* TiAg (R-3m, #166): HSE06 average DOS within approximately ±0.4 eV of the Fermi level 0.989 states/eV per atom
* TcPdO4 (P2_1/c, #14), biaxially strained by -1.5% in the (001) plane: r2SCAN average DOS within approximately ±0.4 eV of the Fermi level 0.479 states/eV per atom, total energy per atom referenced to zero strain 4.679 meV atom⁻¹, direction-averaged in-plane stress σ_ip (positive for tension) -4.356 GPa
* CrRhNi6 (P4/mmm, #123): PBEsol average DOS within approximately ±0.4 eV of the Fermi level 1.687 states/eV per atom, maximum site-projected spin moment 1.616 μB
* Pu4LaCo3 (I4/mcm, #140): AM05 (remark: doubtful) average DOS within approximately ±0.4 eV of the Fermi level 2.869 states/eV per atom, spin polarisation of the electronic states near the Fermi level 70.21 %, maximum site-projected spin moment 4.974 μB